## AlGa3B2P6 in Pm, neutral P-on-Ga antisite defect (site 2 of 3), vs. pure elements, 24 atoms/cell
MACE-MPA-0 (machine-learned potential) results
E_f: 1.27 eV

## WS2 (tungsten(IV) sulfide), neutral S vacancy defect in a sheet, 36-atom host supercell, S-rich regime
GGA-PBEsol results
E_f: 3.06 eV